DFT results

Compound, Space group, Method, Remark, Energy of mixing from Cu2Al2SeTe3 and Li2Al2SeTe3 in the C2 structure [meV/atom]
LiCuAl2SeTe3, P1, MS2, doubtful: it includes the strain energy of another functional's geometry, 9.109